DFT results

Fe1 In8 La2 (P4/mmm); r²SCAN; states at the Fermi level per eV per atom of its element (La 5d): 0.41; states at the Fermi level per eV per atom of its element (La 4f): 0.087; states at the Fermi level per eV per atom of its element (Fe 3d): 0.74; states at the Fermi level per eV per atom of its element (In 5s): 0.046; states at the Fermi level per eV per atom of its element (In 5p): 0.19
Ag6InSb (P-6m2); r²SCAN; width of hyperbolic range: 0.00 eV; mean interband ε2 from 800 to 2500 nm: 50